Calculated properties

| Formula | Case | Functional | Remark | Result |
|---|---|---|---|---|
| Ir(CH₂CHCH₂)₂(CH₂CCH₂) on the (111) surface of iridium precovered with 5.0 CH₃C species per nm² | simulation cell of 1.61 nm² in the surface plane | rev-vdW-DF2 | this method missed its lab check on clean surfaces | formation energy, ΔE_form, using solid Ir, CH₄ gas and H₂ gas as references 8.62 eV; ΔΔE_ads vs. clean surface (positive = weaker binding) 1.64 eV |
| interstitial H near the interface of amorphous ZrO2 on amorphous Al2O3 | 1.4 Å into the amorphous Al2O3 from interface 2, bonded to 1 O at charge +1, bonded to 1 Zr at charge -1, Fermi level at the VBM of amorphous ZrO2, against H2 molecules | DFT-HSE06 | one site in one model; includes a wider rearrangement of the stack; its depth differs with its charge; not checked against measurements | ΔE_f, charge state +1 -3.53 eV |
| CH₃CH₂O adsorbed on Cl-precovered Mo(110) with 8.9 Cl atoms per nm² | simulation cell of 1.12 nm² in the surface plane | rev-vdW-DF2 | this method missed its lab check on clean surfaces; the layer rearranges into a higher form than its reference, and a lower one may exist | formation energy referenced to gas-phase CH₄, H₂O and H₂ 1.02 eV; ΔΔE_ads vs. clean surface (positive = weaker binding) 1.18 eV |
| interstitial O near the interface of amorphous Al2O3 on amorphous SiO2 | 5.6 Å into the amorphous SiO2 from interface 1, bonded to 1 O + 1 Si at charge +1, bonded to 2 Si at charge -2, Fermi level at the VBM of amorphous Al2O3, against O2 molecules | HISS | one site in one model; not checked against measurements | ΔE_f, charge state -2 8.48 eV |
| interstitial H near the a-HfO₂/a-Al₂O₃ interface | on the a-HfO₂ side, 5.8 Å from interface 1, bonds: 1 O at charge +1, 3 Hf at charge -1, Fermi level at the valence band maximum of a-HfO₂, chemical potential from H₂ molecules | DFT-r2SCAN | one site in one model; its depth differs with its charge; not checked against measurements | ΔE_f, charge state -1 4.04 eV |
| Ir(PF₃) adsorbed on Si-terminated IrSi(011) (axes b < a < c) precovered with 16.5 Si per nm² | simulation cell of 1.57 nm² in the surface plane | rev-vdW-DF2 | this method missed its lab check on clean surfaces; the surface itself rearranges; the layer rearranges into a higher form than its reference, and a lower one may exist | E_f (vs. Ir(s), HF(g), PH₃(g), H₂(g)) -3.72 eV; ΔΔE_ads vs. clean surface (positive = weaker binding) -1.32 eV |
| adsorbed CH₃CHCH₂N(CH₃)CH₃ on θ-CuAl₂(101) with mixed Al/Cu termination | - | r2SCAN+rVV10//rev-vdW-DF2 | the same calculation in rev-vdW-DF2 missed its lab check | formation energy referenced to gas-phase CH₄, NH₃ and H₂ 3.74 eV |
| surface-bound CH₃CH₂C on (210)-oriented HfSi (silicon termination, axial lengths b < c < a) | - | RPBE//rev-vdW-DF2 | the same calculation in rev-vdW-DF2 missed its lab check | formation energy with CH₄(g) and H₂(g) as reference states 3.18 eV |
| CH₂CHCH₂ on Pt(111) | - | RPBE//rev-vdW-DF2 | the same calculation in rev-vdW-DF2 missed its lab check | formation energy with CH₄(g) and H₂(g) as reference states 2.93 eV |
| Si monovacancy near the interface between Si₃N₄ and Si(001) | Si side of interface 1, depth 9.3 Å, site with 4 Si neighbors, E_F = E_VBM of Si, Si reference | HISS | one site in one model; the defect moves or rebonds away from this site; not checked against measurements | ΔE_f, charge state -1 5.49 eV |
| interstitial iron near the Si(001)/SiO₂ interface (model 2) | 1.5 Å into the Si from interface 1, bonded to 4 O at charge +2, bonded to 6 Si at charge -2, Fermi level at the VBM of Si, against bcc Fe | DFT-r2SCAN | one site in one model; includes a wider rearrangement of the stack; its rebonding leaves an atom further out short of a bond; the defect moves or rebonds away from this site; not checked against measurements | ΔE_f, charge state -2 4.64 eV |
| interstitial H near the interfaces of ZrO₂ on an interfacial SiO₂ layer on Si(001) | 4.9 Å into the amorphous ZrO2 from interface 2, the first interface of SiO2 with ZrO2, bonded to 1 O at charge +1, bonded to 3 Zr at charge -1, Fermi level at the VBM of Si, against H2 molecules | DFT-HSE06 | one site in one model; not checked against measurements | ΔE_f, charge state +1 0.17 eV; ΔE_f, charge state -1 0.76 eV |